- AgCuCl2 in P3m1, +2.4% biaxial strain in the (0001) plane: HSE theoretical E_gap 2.09 eV
- TiSnO4 in Cmmm: GGA-PBEsol bulk modulus B 209 GPa
- K4ZnAsP in R3m, +1.5% uniaxial strain along [11-20]: GGA-PBEsol theoretical E_gap 0.83 eV
- MgZn3O4 in Cm, at 5 GPa: GGA-PBEsol a 11.66 Å, lattice parameter b 3.223 Å, lattice parameter c 5.548 Å, density ρ 5.149 g/cm^3, mean nearest-neighbour distance 1.947 Å, shortest Zn–neighbor distance in the first coordination shell 1.946 Å